{"compound": "WRu₂Ag", "space_group": "Cmcm, no. 63", "method": "DFT (r2SCAN)", "electrical resistivity at 300 K [μΩ cm]": 74.4}